Simulation summary

harmonic transition-state theory on RPBE//rev-vdW-DF2 gives the dissociation of adsorbed CH₃CH into adsorbed CH₂CH and H on Ru(101̄5) a log10 of the forward rate constant in s⁻¹ (200 °C) of 9.6, a log10 of the forward rate constant in s⁻¹ (300 °C) of 10.1, a log10 of the forward rate constant in s⁻¹ (400 °C) of 10.4 and a log10 of the backward rate constant in s⁻¹ (300 °C, per site at unit coverages) of 9.7.
RPBE//r²SCAN+rVV10 gives the reaction SnCl2(g) → SnCl2* (addition to dangling bonds; the Sn atom bridges the two sites) at the two atoms of one dimer (bare Si and bare Si) on otherwise hydrogen-covered, 2×1-reconstructed (001) surface of silicon (calculated in a cell of 2.36 square nanometers) (remark: not checked against measurements; one of the step's bonds has already formed) an adsorption energy before reaction (negative if bound) of -0.31 eV.
DFT (r2SCAN) gives fcc Cu(100) with 7.8 Ti atoms per nm², deposited at random and annealed (mean of 2 samples, 102 Å² surface cell) (remark: not checked against measurements; the added atoms have clustered) a fraction of reflected electrons that keep their in-plane wavevector of 0.16 and a fraction of electrons reflected into another band of 0.00.
ωB97X-D3(BJ) predicts that gaseous FeF2(CO)2⁺ (sextet, cation of: dicarbonyldifluoroiron) (remark: a ground state's spin is unsure) has a zero-point energy of 0.516 eV, a lowest harmonic wavenumber of 38 cm-1 and a highest harmonic wavenumber of 2376 cm-1.
DFT (r2SCAN) predicts that an O atom (bonded to 2 Ga and 1 Zn; 3.69 Å from the defect) at an O vacancy holding one H (charge -1; as H on metal; the missing O was bonded to 3 Ga; nearest metals Ga at 1.5 Å, Ga at 1.7 Å, Ga at 1.9 Å, Ga at 3.3 Å and Ga at 3.5 Å) in amorphous Ga-Zn mixed oxide with a molar Ga-to-Zn ratio of 5:1 (remark: not checked against measurements; a learned potential made the glass; metals trap two of the electrons, and in HSE06 such forms are almost never as stable as charge +1; without the cell's charged background, about 0.2 eV higher per unit of positive charge; with the core hole its sign may differ) has an initial-state O 1s binding-energy shift (relative to its element's mean in the defect-free film) of 0.36 eV and an initial-state O 1s binding-energy shift (relative to the same atom without the defect) of 0.19 eV.
ωB97X-D3(BJ) gives gaseous CrOBr⁻ (quintet, anion of: bromooxochromium) a Hirshfeld charge on the Cr atom of 0.12 e, a Hirshfeld charge on the O atom of -0.63 e, a Hirshfeld charge on the Br atom of -0.49 e, a Hirshfeld spin population on the Cr atom of 3.98, a Hirshfeld spin population on the O atom of -0.06 and a Hirshfeld spin population on the Br atom of 0.08.
HSE06 on r²SCAN geometries predicts that a Zn atom (with a share of the trapped electrons; neighbours O at 1.93, 2.00 and 2.07 Å; nearest metal In at 2.54 Å; 1.54 Å from the defect) at an O vacancy (charge 0; the missing O was bonded to 1 In and 3 Zn; nearest metals In at 1.5 Å, Zn at 1.5 Å, Zn at 2.4 Å, Zn at 2.9 Å and In at 3.5 Å) in amorphous oxide with a metal composition of In:Ga:Zn = 5:1:6 (remark: such values missed their lab check; a learned potential made the glass; it may ionize in a larger cell) has a quadrupole coupling C_Q of ⁶⁷Zn of 20.6 MHz and a field-gradient asymmetry η of 0.24.
a mean-field microkinetic model on rev-vdW-DF2 (worse than guessing on published processes) predicts that RhAl thermal ALD on Al/Rh-terminated RhAl(110) using sequential pulses of [RhCl(PF₃)₂]2, AlI₃ and H₂ (doses: 10 Pa for 2 s then 100 Pa for 10 s then 100 Pa for 10 s, with 5 s purges) (remark: this model missed its lab check; growth from the precursor alone may be false; by-products leave only because the model's crowding weakens their binding; self-limited growth, off the film's composition) has a net Al growth per cycle (100 °C) of 0.020 atoms/nm² and a net Rh growth per cycle (100 °C) of 3.9 atoms/nm².
r²SCAN ΔSCF gives the O atom (of those within 4 Å) whose 1s level changes most at an O vacancy (charge 0) in amorphous oxide with a metal composition of In:Ga:Zn = 1:1:2 (remark: not checked against measurements; a learned potential made the glass; some sites may ionize in a larger cell; some sites aren't minima in HSE06; some sites include a lasting rearrangement of the glass) a core-level O 1s binding-energy shift (relative to its element's mean in the defect-free film, mean over 21 sites) of -0.18 eV, a core-level O 1s binding-energy shift (relative to its element's mean in the defect-free film, lowest of 21 sites) of -1.13 eV, a core-level O 1s binding-energy shift (relative to its element's mean in the defect-free film, highest of 21 sites) of 0.76 eV, a scatter (1σ) of the core-level O 1s binding-energy shift (over 21 sites) of 0.46 eV, a core-level O 1s binding-energy shift (relative to its element's mean in the defect-free film, mean over the 4 sites where it's bonded to 1 In, 1 Ga and 2 Zn) of -0.10 eV and a core-level O 1s binding-energy shift (relative to its element's mean in the defect-free film, mean over the 3 sites where it's bonded to 1 In and 3 Zn) of -0.15 eV.
B3LYP-D4/C-PCM with no outer waters gives [Hf(C₄H₃O₆)(OH)₃(H₂O)]²⁻ in aqueous solution (distorted octahedral, singlet, ligand bound by 1 alcohol O and 1 carboxyl O, protonated at alcohol O; ligand, in any protonation state: L-tartrate) a O-H bond length of the most positive H of 0.969 Å, a zero-point energy of 366.8 kJ/mol and a coordination number of Hf of 6.
RPBE gives monoclinic gallia (C2/m) (monoclinic β-Ga₂O₃ type, a > c > b, β = 104°, under uniaxial compressive stress along [010]) a true compressive stress (at 0.8% compressive strain) of 1.88 GPa, a true compressive stress (at 2% compressive strain) of 4.96 GPa, a true compressive stress (at 4% compressive strain) of 10.5 GPa, a true compressive stress (at 6% compressive strain) of 16.7 GPa, a true compressive stress (at 8% compressive strain) of 23.5 GPa and a true compressive stress (at 10% compressive strain) of 31.0 GPa.
LAK ΔSCF on r²SCAN geometries predicts that a Zn atom (neighbours O at 1.85, 1.87 and 1.91 Å; nearest metal In at 3.01 Å; 2.28 Å from the defect) at an O vacancy (charge +2; the missing O was bonded to 1 In, 1 Ga and 2 Zn; nearest metals Zn at 2.3 Å, Zn at 2.3 Å, Ga at 2.9 Å, Ga at 3.2 Å and In at 3.7 Å) in amorphous In-Ga-Zn oxide (In:Ga:Zn = 4:2:3) (remark: not checked against measurements; a learned potential made the glass; includes a lasting rearrangement of the glass; without the cell's charged background, about 0.2 eV higher per unit of positive charge) has a core-level Zn 2p binding-energy shift (relative to its element's mean in the defect-free film) of 0.66 eV.
r²SCAN-D4//PBE0-D3(BJ) gives the gas-phase reaction Pb(NMe2)4 → PbH(NMe2)3 + MeN=CH2 (remark: not checked against measurements; the program warned about an electronic state) an activation enthalpy at 298 K (one step) of 92.5 kJ/mol.
DFT (r2SCAN) gives cubic Laves phase Al₂Lu (remark: not checked against measurements) a Fermi surface area summed over both spins of 21.7 Å⁻², a mean Fermi velocity of 5.44 ×10⁵ m/s and a density of states at the Fermi level of 0.560 states/(eV atom).
LC-ωPBE-D3(BJ)/SMD//B3LYP-D4 gives the aqueous cleavage of the Si-C bond of Si(OH)3-CH2SiH3 (a cluster model of SiC or SiCO) by two HF (with 3 extra water molecules treated explicitly, 1 mol L⁻¹ preassembled etchant, via an associative pathway) (remark: this method missed its lab check) a Gibbs energy of the reactant complex relative to the separated reactants (25 °C) of 24.5 kJ/mol, a Gibbs energy of the first transition state relative to the separated reactants (Si-F forms, 25 °C) of 66.0 kJ/mol, a Gibbs energy of the intermediate relative to the separated reactants (adduct, 25 °C) of 60.5 kJ/mol, a Gibbs energy of the second transition state relative to the separated reactants (Si-C breaks and H transfer, 25 °C) of 168.6 kJ/mol and a Gibbs energy of the product complex relative to the separated reactants (25 °C) of -69.2 kJ/mol.
scalar-relativistic Hartree-Fock gives the copper–rhenium neutral-atom pair in isolation (head-on approach along the lowest potential curve found, at the stated c.m. energy) (remark: not checked against measurements) a distance of closest approach (at 300 eV) of 0.864 Å, a distance of closest approach (at 1000 eV) of 0.652 Å and a distance of closest approach (at 3000 eV) of 0.4779 Å.